Crystal; Space group; System; Method; Result
HfVO4; P2/c; neutral Li in an interstitial position, 24-atom simulation cell; PBEsol; "DOS near EF (about ±0.4 eV) 0.341 states/eV per atom; degree of spin polarisation around EF 98.67 %; net spin magnetic moment per cell 5 Bohr magnetons; highest spin magnetic moment among all atomic sites 1.053 Bohr magnetons"
φ-AgIn2; I4/mcm; Y incorporated on the Ag sublattice, 12.5% Y-doped; PBEsol; DOS near EF (about ±0.4 eV) 0.408 states/eV per atom